Simulation summary

NiAs-type IrSn (P63/mmc), at 6 GPa; SG4; density of states within about 0.2 eV of the Fermi energy 0.376 states/eV per atom; Fermi velocity averaged over the Fermi surface 8.099 10⁵ m/s
CrInCs<sub>2</sub>Cl<sub>6</sub> (Fm-3m), using the Cs<sub>2</sub>InCrBr<sub>6</sub> cell parameters; DFT (LDA); maximum site-projected spin moment 2.699 μ_B
Sc<sub>2</sub>KBr<sub>6</sub> (P-31m); DFT (LDA) (remark: doubtful: it includes the strain energy of another functional's geometry); ΔH<sub>f</sub> -1.97 eV per atom
GeH<sub>2</sub>Cl<sub>2</sub> (C2/m); DFT (LDA) (remark: doubtful: it relaxed to a cell whose proportions differ from the given one's by over 8%); harmonic average of the effective mass of holes over crystal directions 2.088 m_0
ScSb<sub>3</sub>Se<sub>6</sub> (R-3m); r2SCAN+rVV10; density 5.521 g/cm^3; mean distance to the closest neighbouring atom 2.778 angstrom; a-axis length 3.988 angstrom; unit-cell parameter c 115.8 angstrom
NbP2 (C2/m), -3% biaxial strain in the (010) plane; vdW-DF; volume 16.2 Å³/atom
Ni<sub>4</sub>LaCaGe<sub>4</sub> (P4/mmm); DFT-r2SCAN (remark: doubtful: it includes the strain energy of another functional's geometry); ΔH<sub>f</sub> -0.64 eV per atom
Zn<sub>2</sub>PbBaO<sub>2</sub>S<sub>2</sub> (P3m1); rev-vdW-DF2; lowest ω<sub>opt</sub>(Γ) (< 0 if imaginary) 40.00 1/cm